gaseous In(CH2SiMe3)Cl2, name: dichloro(trimethylsilylmethyl)indium by G0W0@ωB97X-D3(BJ)//ωB97X-D3(BJ) -> binding energy of occupied level 1 (counted from the highest, with levels of like energy grouped) 10.2 eV
hydroxylated wz-ZnO(0001) (5.6 μ-OH nm⁻²), C atom (in C4H10AlO; bonded to H, O and 2 C) of the adsorbed product of the step O-H* + AlMe2(OiPr) → O-AlMe(OiPr)* + CH4, areal coverage of 0.92 per square nanometer by HSE06 ΔSCF on r2SCAN+rVV10 geometries (remark: not checked against measurements; the slab has an unscreened polarization field; the product may have lower forms) -> core-level C 1s binding-energy shift (relative to C bonded to H, O and 2 C in gaseous AlMe2(OiPr)) -2.08 eV